DFT results

Formula & Space group & Theory & Result \\
\hline
NaSi2N3 & Cmc21 & the study of doping limits (r²SCAN+rVV10, against HSE06's band edges) & n-type doping limit below the conduction band minimum 1.55 eV; VBM-referenced Fermi energy at the hole-doping limit -0.27 eV; lesser of the p-type doping limit above E$_{V}$ and the n-type doping limit below E$_{C}$ -0.27 eV \\
ordered Bi$_{2}$Te$_{2.5}$S$_{0.5}$ & Cm & the study of doping limits (r²SCAN+rVV10, against HSE06's band edges) & n-type doping limit below the conduction band minimum 0.04 eV; VBM-referenced Fermi energy at the hole-doping limit -0.07 eV \\
CaAl2As2O7 & R32 & the study of doping limits (r²SCAN, against HSE06's band edges) & n-type doping limit below the conduction band minimum 1.66 eV; VBM-referenced Fermi energy at the hole-doping limit 1.16 eV \\
ordered Sn$_{0.25}$Ge$_{0.25}$Si$_{0.5}$ & I$\bar{4}$2d & the study of doping limits (r²SCAN, against HSE06's band edges) & n-type doping limit below the conduction band minimum -0.43 eV; VBM-referenced Fermi energy at the hole-doping limit -1.26 eV \\
HgCrO4 & Cmcm & the study of doping limits (r²SCAN, against HSE06's band edges) & n-type doping limit below the conduction band minimum 0.37 eV; VBM-referenced Fermi energy at the hole-doping limit 0.95 eV; lesser of the p-type doping limit above E$_{V}$ and the n-type doping limit below E$_{C}$ 0.37 eV \\
CaGe$_{4}$O$_{9}$ & C2 & the study of doping limits (r²SCAN, against HSE06's band edges) & n-type doping limit below the conduction band minimum 0.66 eV; VBM-referenced Fermi energy at the hole-doping limit 2.41 eV \\
hexagonal perovskite Ba$_{5}$Nb$_{4}$O$_{15}$ & - & the study of doping limits (r²SCAN, against HSE06's band edges) & n-type doping limit below the conduction band minimum -0.065 eV; VBM-referenced Fermi energy at the hole-doping limit 1.41 eV \\
magnesium indium telluride (MgIn$_{2}$Te$_{4}$) & I$\bar{4}$ & the study of doping limits (r²SCAN+rVV10, against HSE06's band edges) & n-type doping limit below the conduction band minimum 0.436 eV; VBM-referenced Fermi energy at the hole-doping limit 0.81 eV \\
GeSb4Se7 & P-3m1 & the study of doping limits (r²SCAN+rVV10, against HSE06's band edges) & n-type doping limit below the conduction band minimum 0.327 eV; VBM-referenced Fermi energy at the hole-doping limit 0.04 eV \\
half-Heusler LiBeSb & F-43m & the study of doping limits (r²SCAN, against HSE06's band edges) & n-type doping limit below the conduction band minimum 1.28 eV; VBM-referenced Fermi energy at the hole-doping limit -0.90 eV \\
HgCd4Te5 & R3m & the study of doping limits (r²SCAN, against HSE06's band edges) & n-type doping limit below the conduction band minimum -0.30 eV; VBM-referenced Fermi energy at the hole-doping limit -0.19 eV \\
Bi2CdTiO6 & R3 & the study of doping limits (r²SCAN, against HSE06's band edges) & n-type doping limit below the conduction band minimum 1.59 eV; VBM-referenced Fermi energy at the hole-doping limit 1.44 eV \\
tin disulfide (SnS$_{2}$) & Fd$\bar{3}$m & the study of doping limits (r²SCAN, against HSE06's band edges) & n-type doping limit below the conduction band minimum -0.92 eV; VBM-referenced Fermi energy at the hole-doping limit 0.73 eV; lesser of the p-type doping limit above E$_{V}$ and the n-type doping limit below E$_{C}$ -0.92 eV \\
Ga(IO3)3 & P63 & the study of doping limits (r²SCAN, against HSE06's band edges) & n-type doping limit below the conduction band minimum 1.42 eV; VBM-referenced Fermi energy at the hole-doping limit 1.81 eV \\
Zr3Te2S4 & C2/m & the study of doping limits (r²SCAN+rVV10, against HSE06's band edges) & n-type doping limit below the conduction band minimum -1.12 eV \\
silver molybdate (Ag$_{2}$MoO$_{4}$) & P$\bar{1}$ & the study of doping limits (r²SCAN, against HSE06's band edges) & n-type doping limit below the conduction band minimum 1.00 eV; VBM-referenced Fermi energy at the hole-doping limit 0.96 eV; lesser of the p-type doping limit above E$_{V}$ and the n-type doping limit below E$_{C}$ 0.96 eV \\
HgZn$_{2}$Te$_{3}$ & Cmc2$_{1}$ & the study of doping limits (r²SCAN+rVV10, against HSE06's band edges) & n-type doping limit below the conduction band minimum 0.36 eV; VBM-referenced Fermi energy at the hole-doping limit -0.47 eV \\
ordered CdTe$_{0.75}$S$_{0.25}$ & Pmm2 & the study of doping limits (r²SCAN+rVV10, against HSE06's band edges) & n-type doping limit below the conduction band minimum -0.49 eV; VBM-referenced Fermi energy at the hole-doping limit -0.22 eV; lesser of the p-type doping limit above E$_{V}$ and the n-type doping limit below E$_{C}$ -0.49 eV \\
SrZnAsF & P4/nmm & the study of doping limits (r²SCAN, against HSE06's band edges) & n-type doping limit below the conduction band minimum 0.26 eV; VBM-referenced Fermi energy at the hole-doping limit -0.77 eV; higher of the two doping limits, each measured into the gap from its band edge 0.26 eV \\
LiIn(IO$_{3}$)$_{4}$ & P$\bar{1}$ & the study of doping limits (r²SCAN+rVV10, against HSE06's band edges) & n-type doping limit below the conduction band minimum 2.04 eV; VBM-referenced Fermi energy at the hole-doping limit 2.02 eV \\
NaCuZrSe$_{3}$ & Cmcm & the study of doping limits (r²SCAN, against HSE06's band edges) & n-type doping limit below the conduction band minimum 0.17 eV; VBM-referenced Fermi energy at the hole-doping limit -0.43 eV \\
AgIn$_{2}$PSe$_{2}$ & I$\bar{4}$m2 & the study of doping limits (r²SCAN+rVV10, against HSE06's band edges) & n-type doping limit below the conduction band minimum -0.11 eV; VBM-referenced Fermi energy at the hole-doping limit 0.44 eV \\
wurtzite magnesium selenide & P6$_{3}$mc & the study of doping limits (r²SCAN+rVV10, against HSE06's band edges) & n-type doping limit below the conduction band minimum -0.62 eV; VBM-referenced Fermi energy at the hole-doping limit 0.31 eV \\
MgIn$_{2}$GeN$_{4}$ & I$\bar{4}$2m & the study of doping limits (r²SCAN, against HSE06's band edges) & n-type doping limit below the conduction band minimum -1.16 eV; VBM-referenced Fermi energy at the hole-doping limit 1.32 eV; higher of the two doping limits, each measured into the gap from its band edge 1.32 eV \\